DFT results

## PtVSSe₃ (No. 156), shear strain of +4.5% between the [11̄00] and [0001] directions
PBEsol results
density of states N(E) averaged over approximately E_F ± 0.2 eV: 0.462 states/eV per atom
electron spin polarization in an energy window around E_F: 76.94 %
maximum atom-resolved spin moment: 1.360 Bohr magnetons

## lutetium nickel borocarbide (LuNi₂B₂C) (No. 139), -0.75% [110] uniaxial strain
rev-vdW-DF2 results
density of states N(E) averaged over approximately E_F ± 0.2 eV: 0.485 states/eV per atom

## Sn₄Cu₃Au (No. 10)
revTPSS results
remark: doubtful: the k-mesh, or the interpolation on it, may be too coarse
density of states N(E) averaged over approximately E_F ± 0.2 eV: 0.319 states/eV per atom

## VNbC (No. 156), biaxially strained by +4.5% in the (112̄0) plane
PBE results
density of states N(E) averaged over approximately E_F ± 0.2 eV: 0.530 states/eV per atom

## HfTi₂CN₂ (No. 156)
vdW-DF2 results
density of states N(E) averaged over approximately E_F ± 0.2 eV: 0.412 states/eV per atom

## VTiGe₄ (No. 22), -2.4% biaxial (001) strain at constant perpendicular cell length
RPBE results
density of states N(E) averaged over approximately E_F ± 0.2 eV: 0.369 states/eV per atom

## TiGeSi (Fdd2), +3.6% shear strain between [100] and [001]
LDA results
density of states N(E) averaged over approximately E_F ± 0.2 eV: 0.358 states/eV per atom
total energy per atom referenced to zero strain: 6.575 meV atom⁻¹
shear stress: 4.096 GPa

## SbSe₃ (No. 123)
PBE+D3(BJ) results
density of states N(E) averaged over approximately E_F ± 0.2 eV: 0.562 states/eV per atom

## Sn₂Sr (No. 191)
PBEsol results
density of states N(E) averaged over approximately E_F ± 0.2 eV: 0.478 states/eV per atom
C11: 46.43 GPa
C12: 58.96 GPa
C13: 19.05 GPa
C33: 33.41 GPa
C44: 16.56 GPa

## titanium monoxide (TiO) (No. 131), under 10 GPa
PBEsol results
remark: doubtful
density of states N(E) averaged over approximately E_F ± 0.2 eV: 0.566 states/eV per atom

## Sn2CGe (P3m1), +2% uniaxial strain along [0001], other dimensions held
PBE results
density of states N(E) averaged over approximately E_F ± 0.2 eV: 0.266 states/eV per atom
mean carrier speed at the Fermi energy: 3.930 10⁵ m/s
total energy per atom referenced to zero strain: 4.131 meV atom⁻¹
uniaxial stress (+ tensile, − compressive): 2.785 GPa

## NiCoB (No. 69)
LDA results
density of states N(E) averaged over approximately E_F ± 0.2 eV: 0.821 states/eV per atom
electron spin polarization in an energy window around E_F: -24.92 %
maximum atom-resolved spin moment: 0.717 Bohr magnetons

## CoNiSi2 (Pmm2), -0.5% uniaxial strain along [001]
PBEsol results
density of states N(E) averaged over approximately E_F ± 0.2 eV: 0.400 states/eV per atom
mean carrier speed at the Fermi energy: 3.720 10⁵ m/s
electron spin polarization in an energy window around E_F: -22.25 %
maximum atom-resolved spin moment: 0.280 Bohr magnetons
total energy per atom referenced to zero strain: 0.317 meV atom⁻¹
uniaxial stress (+ tensile, − compressive): -1.756 GPa

## NbHf (No. 166)
PBE results
density of states N(E) averaged over approximately E_F ± 0.2 eV: 1.464 states/eV per atom
mean carrier speed at the Fermi energy: 4.769 10⁵ m/s

## B2 ZnLa
PBEsol results
density of states N(E) averaged over approximately E_F ± 0.2 eV: 0.998 states/eV per atom
mean carrier speed at the Fermi energy: 4.435 10⁵ m/s

## ordered Hf₀.₂₅Zr₀.₇₅ (No. 187)
r2SCAN results
density of states N(E) averaged over approximately E_F ± 0.2 eV: 0.804 states/eV per atom
mean carrier speed at the Fermi energy: 3.531 10⁵ m/s